DFT results

| crystal | symmetry | theory | formation energy from the elements [eV per atom] |
|---|---|---|---|
| intermetallic CaNiPt₂Al₂ | Cmmm, orthorhombic | GAM | -0.5 |